Calculated properties

compound & space group & system & method & result \\
\hline
CaPtAl2 & No. 160 & cell parameters taken from BaPtAl2 & BEEF-vdW & density of states within about 0.2 eV of the Fermi energy 0.500 states/eV per atom; average v_F 6.234 10⁵ m/s \\
MnP-type NiSi & Pnma & +3% biaxial strain in the (001) plane & LAK & density of states within about 0.2 eV of the Fermi energy 0.270 states/eV per atom; ΔE vs. the undeformed cell 17.62 meV/atom; average in-plane stress (σ_xx + σ_yy)/2 (tensile > 0) 7.009 GPa \\
Hf2IrAl3 & No. 166 & - & SCAN & density of states within about 0.2 eV of the Fermi energy 0.541 states/eV per atom \\
TiZr & No. 139 & - & SG4 & density of states within about 0.2 eV of the Fermi energy 1.520 states/eV per atom \\
MoAu & No. 59 & - & vdW-DF-cx & density of states within about 0.2 eV of the Fermi energy 0.653 states/eV per atom; average v_F 4.305 10⁵ m/s \\
Ca3Ag2Al & No. 65 & - & hybrid DFT (HSE06) & density of states within about 0.2 eV of the Fermi energy 0.447 states/eV per atom \\
IrPtNiSi3 & No. 160 & - & SG4 & density of states within about 0.2 eV of the Fermi energy 0.526 states/eV per atom \\
CaAuLi & Imm2 & at 4.5 GPa & BEEF-vdW & density of states within about 0.2 eV of the Fermi energy 0.467 states/eV per atom \\